Simulation summary

ZrP (Fm-3m), r2SCAN structure by r²SCAN => ballistic conductance per area (across the (001) plane) 0.699 ×10¹⁵ S/m², ballistic conductance per area (across the (110) plane) 0.795 ×10¹⁵ S/m², ballistic conductance per area (across the (111) plane) 0.838 ×10¹⁵ S/m²
Tl2Pt3 (P63/mmc), r2SCAN-optimized geometry by GGA-PBEsol => ballistic conductance per area (across the (0001) plane) 0.0779 ×10¹⁵ S/m², ballistic conductance per area (across the (10-10) plane) 0.0889 ×10¹⁵ S/m², ballistic conductance per area (across the (11-20) plane) 0.0910 ×10¹⁵ S/m², ballistic conductance per area (across the (10-11) plane) 0.0943 ×10¹⁵ S/m²
La7Ir3 (P63mc), r2SCAN structure by LAK => ballistic conductance per area (across the (0001) plane) 0.309 ×10¹⁵ S/m², ballistic conductance per area (across the (10-10) plane) 0.232 ×10¹⁵ S/m², ballistic conductance per area (across the (11-20) plane) 0.232 ×10¹⁵ S/m², ballistic conductance per area (across the (10-11) plane) 0.292 ×10¹⁵ S/m²
Rh3Ca4H12 (Im-3m), r2SCAN-optimized geometry by GGA-PBEsol => ballistic conductance per area (across the (001) plane) 0.341 ×10¹⁵ S/m², ballistic conductance per area (across the (110) plane) 0.417 ×10¹⁵ S/m², ballistic conductance per area (across the (111) plane) 0.463 ×10¹⁵ S/m²
YRh2 (Fd-3m), r2SCAN structure by HSE06 => ballistic conductance per area (across the (001) plane) 0.478 ×10¹⁵ S/m², ballistic conductance per area (across the (110) plane) 0.474 ×10¹⁵ S/m², ballistic conductance per area (across the (111) plane) 0.463 ×10¹⁵ S/m²
HfRh3 (Pm-3m), r2SCAN structure by r²SCAN => ballistic conductance per area (across the (001) plane) 0.991 ×10¹⁵ S/m², ballistic conductance per area (across the (110) plane) 1.00 ×10¹⁵ S/m², ballistic conductance per area (across the (111) plane) 1.03 ×10¹⁵ S/m²
CrB-type VB, crystal structure from r2SCAN, cell edges c, a, b in order of increasing length by GGA-PBEsol => ballistic conductance per area (across the (001) plane) 0.630 ×10¹⁵ S/m², ballistic conductance per area (across the (100) plane) 0.493 ×10¹⁵ S/m², ballistic conductance per area (across the (010) plane) 0.629 ×10¹⁵ S/m², ballistic conductance per area (across the (110) plane) 0.513 ×10¹⁵ S/m², ballistic conductance per area (across the (101) plane) 0.555 ×10¹⁵ S/m², ballistic conductance per area (across the (011) plane) 0.631 ×10¹⁵ S/m²
purple gold (Al2Au) by TASK (remark: not checked against measurements) => ballistic conductance per area (across the (001) plane) 0.718 ×10¹⁵ S/m², ballistic conductance per area (across the (110) plane) 0.710 ×10¹⁵ S/m², ballistic conductance per area (across the (111) plane) 0.748 ×10¹⁵ S/m², ballistic conductance per area (mean over all planes) 0.727 ×10¹⁵ S/m²
C15b Cu5Zr, r2SCAN-optimized geometry by r2SCAN with spin–orbit coupling => ballistic conductance per area (across the (001) plane) 0.641 ×10¹⁵ S/m², ballistic conductance per area (across the (110) plane) 0.675 ×10¹⁵ S/m², ballistic conductance per area (across the (111) plane) 0.658 ×10¹⁵ S/m²
NbS (P-6m2), r2SCAN-optimized geometry by HSE06 => ballistic conductance per area (across the (0001) plane) 1.07 ×10¹⁵ S/m², ballistic conductance per area (across the (10-10) plane) 0.836 ×10¹⁵ S/m², ballistic conductance per area (across the (11-20) plane) 0.840 ×10¹⁵ S/m², ballistic conductance per area (across the (10-11) plane) 0.953 ×10¹⁵ S/m²
CuCaP (P63/mmc), r2SCAN-optimized geometry by GGA-PBEsol (remark: it has a gap, or nearly one, in some functional, so may be no metal) => ballistic conductance per area (across the (0001) plane) 0.0409 ×10¹⁵ S/m², ballistic conductance per area (across the (10-10) plane) 0.0608 ×10¹⁵ S/m², ballistic conductance per area (across the (11-20) plane) 0.0608 ×10¹⁵ S/m², ballistic conductance per area (across the (10-11) plane) 0.0583 ×10¹⁵ S/m²
SrPdSn3 (I4mm), r2SCAN structure by r²SCAN => ballistic conductance per area (across the (001) plane) 0.314 ×10¹⁵ S/m², ballistic conductance per area (across the (100) plane) 0.415 ×10¹⁵ S/m², ballistic conductance per area (across the (110) plane) 0.414 ×10¹⁵ S/m², ballistic conductance per area (across the (101) plane) 0.409 ×10¹⁵ S/m², ballistic conductance per area (across the (111) plane) 0.410 ×10¹⁵ S/m²
MAX-phase InZr2N, r2SCAN-optimized geometry by r²SCAN => ballistic conductance per area (across the (0001) plane) 0.413 ×10¹⁵ S/m², ballistic conductance per area (across the (10-10) plane) 0.388 ×10¹⁵ S/m², ballistic conductance per area (across the (11-20) plane) 0.386 ×10¹⁵ S/m², ballistic conductance per area (across the (10-11) plane) 0.398 ×10¹⁵ S/m²
Ni2CaGe2 (I4/mmm) by r2SCAN with spin–orbit coupling (remark: not checked against measurements) => ballistic conductance per area (across the (001) plane) 0.628 ×10¹⁵ S/m², ballistic conductance per area (across the (100) plane) 0.794 ×10¹⁵ S/m², ballistic conductance per area (across the (110) plane) 0.771 ×10¹⁵ S/m², ballistic conductance per area (across the (101) plane) 0.797 ×10¹⁵ S/m², ballistic conductance per area (across the (111) plane) 0.782 ×10¹⁵ S/m², ballistic conductance per area (mean over all planes) 0.762 ×10¹⁵ S/m²
SnNiLa (Pnma), r2SCAN-relaxed structure, b < c < a by LAK => ballistic conductance per area (across the (111) plane) 0.323 ×10¹⁵ S/m²
Sc2BC2 (I4/mmm), r2SCAN structure by r²SCAN => ballistic conductance per area (across the (001) plane) 0.594 ×10¹⁵ S/m², ballistic conductance per area (across the (100) plane) 0.372 ×10¹⁵ S/m², ballistic conductance per area (across the (110) plane) 0.394 ×10¹⁵ S/m², ballistic conductance per area (across the (101) plane) 0.417 ×10¹⁵ S/m², ballistic conductance per area (across the (111) plane) 0.422 ×10¹⁵ S/m²
Ni12BaB6 (R-3m), r2SCAN-optimized geometry by r2SCAN with spin–orbit coupling => ballistic conductance per area (across the (0001) plane) 0.418 ×10¹⁵ S/m², ballistic conductance per area (across the (10-10) plane) 0.486 ×10¹⁵ S/m², ballistic conductance per area (across the (11-20) plane) 0.477 ×10¹⁵ S/m², ballistic conductance per area (across the (10-11) plane) 0.446 ×10¹⁵ S/m²
YNi4Si (Cmmm), r2SCAN structure, axes c < a < b by r2SCAN with spin–orbit coupling => ballistic conductance per area (across the (001) plane) 0.677 ×10¹⁵ S/m², ballistic conductance per area (across the (100) plane) 0.577 ×10¹⁵ S/m², ballistic conductance per area (across the (010) plane) 0.725 ×10¹⁵ S/m², ballistic conductance per area (across the (110) plane) 0.608 ×10¹⁵ S/m², ballistic conductance per area (across the (101) plane) 0.643 ×10¹⁵ S/m², ballistic conductance per area (across the (011) plane) 0.714 ×10¹⁵ S/m²
FeB-type HfSi (Pnma) by r2SCAN with spin–orbit coupling (remark: not checked against measurements) => ballistic conductance per area (across the (111) plane) 0.192 ×10¹⁵ S/m², ballistic conductance per area (mean over all planes) 0.187 ×10¹⁵ S/m²
CrB-type YSi by r²SCAN (remark: not checked against measurements) => ballistic conductance per area (across the (111) plane) 0.518 ×10¹⁵ S/m², ballistic conductance per area (mean over all planes) 0.422 ×10¹⁵ S/m²
CsCl-type PdMg (Pm-3m), r2SCAN-optimized geometry by GGA-PBEsol (remark: the lattice has imaginary phonons at 295 K in one or more functionals) => ballistic conductance per area (across the (001) plane) 0.876 ×10¹⁵ S/m², ballistic conductance per area (across the (110) plane) 0.920 ×10¹⁵ S/m², ballistic conductance per area (across the (111) plane) 0.994 ×10¹⁵ S/m²
Pd4La3Si4 (Immm), r²SCAN geometry, a < b < c setting by GGA-PBEsol => ballistic conductance per area (across the (111) plane) 0.498 ×10¹⁵ S/m²
Rh3Nb (Pm-3m) by HSE06 (remark: not checked against measurements) => ballistic conductance per area (across the (001) plane) 0.715 ×10¹⁵ S/m², ballistic conductance per area (across the (110) plane) 0.693 ×10¹⁵ S/m², ballistic conductance per area (across the (111) plane) 0.697 ×10¹⁵ S/m², ballistic conductance per area (mean over all planes) 0.701 ×10¹⁵ S/m²
CuZr2Ge4 (Cmcm), crystal structure from r2SCAN, cell edges c, a, b in order of increasing length by HSE06 => ballistic conductance per area (across the (111) plane) 0.348 ×10¹⁵ S/m²
Sn4Li5Na2 (R-3m), r2SCAN-optimized geometry by r²SCAN => ballistic conductance per area (across the (0001) plane) 0.0480 ×10¹⁵ S/m², ballistic conductance per area (across the (10-10) plane) 0.258 ×10¹⁵ S/m², ballistic conductance per area (across the (11-20) plane) 0.259 ×10¹⁵ S/m², ballistic conductance per area (across the (10-11) plane) 0.257 ×10¹⁵ S/m²
Cu5K2Te5 (Cmcm), r²SCAN geometry, a < b < c setting by GGA-PBEsol (remark: without dispersion, so weakly bound layers or chains may lie too far apart) => ballistic conductance per area (across the (001) plane) 0.0729 ×10¹⁵ S/m², ballistic conductance per area (across the (100) plane) 0.284 ×10¹⁵ S/m², ballistic conductance per area (across the (010) plane) 0.0281 ×10¹⁵ S/m², ballistic conductance per area (across the (110) plane) 0.276 ×10¹⁵ S/m², ballistic conductance per area (across the (101) plane) 0.280 ×10¹⁵ S/m², ballistic conductance per area (across the (011) plane) 0.0526 ×10¹⁵ S/m²
Ni2LaSi (R-3m) by LAK (remark: not checked against measurements) => ballistic conductance per area (across the (0001) plane) 0.366 ×10¹⁵ S/m², ballistic conductance per area (across the (10-10) plane) 0.733 ×10¹⁵ S/m², ballistic conductance per area (across the (11-20) plane) 0.717 ×10¹⁵ S/m², ballistic conductance per area (across the (10-11) plane) 0.731 ×10¹⁵ S/m², ballistic conductance per area (mean over all planes) 0.635 ×10¹⁵ S/m²
Ni3Sn-type Al3La, r2SCAN-optimized geometry by LAK => ballistic conductance per area (across the (0001) plane) 0.466 ×10¹⁵ S/m², ballistic conductance per area (across the (10-10) plane) 0.228 ×10¹⁵ S/m², ballistic conductance per area (across the (11-20) plane) 0.229 ×10¹⁵ S/m², ballistic conductance per area (across the (10-11) plane) 0.396 ×10¹⁵ S/m²
cubic Laves phase Al2Lu (Fd-3m) by HSE06 (remark: not checked against measurements) => ballistic conductance per area (across the (001) plane) 0.506 ×10¹⁵ S/m², ballistic conductance per area (across the (110) plane) 0.521 ×10¹⁵ S/m², ballistic conductance per area (across the (111) plane) 0.524 ×10¹⁵ S/m², ballistic conductance per area (mean over all planes) 0.519 ×10¹⁵ S/m²
SnAuNa (Pnma), r²SCAN geometry, b < a < c setting by r²SCAN => ballistic conductance per area (across the (111) plane) 0.316 ×10¹⁵ S/m²
NaCl-type YS by r²SCAN (remark: not checked against measurements) => ballistic conductance per area (across the (001) plane) 0.704 ×10¹⁵ S/m², ballistic conductance per area (across the (110) plane) 0.761 ×10¹⁵ S/m², ballistic conductance per area (across the (111) plane) 0.782 ×10¹⁵ S/m², ballistic conductance per area (mean over all planes) 0.750 ×10¹⁵ S/m²
InPd2Hf2 (P4/mbm) by r2SCAN with spin–orbit coupling (remark: not checked against measurements; the lattice has imaginary phonons at 295 K in one or more functionals) => ballistic conductance per area (across the (001) plane) 0.700 ×10¹⁵ S/m², ballistic conductance per area (across the (100) plane) 0.274 ×10¹⁵ S/m², ballistic conductance per area (across the (110) plane) 0.254 ×10¹⁵ S/m², ballistic conductance per area (across the (101) plane) 0.649 ×10¹⁵ S/m², ballistic conductance per area (across the (111) plane) 0.612 ×10¹⁵ S/m², ballistic conductance per area (mean over all planes) 0.449 ×10¹⁵ S/m²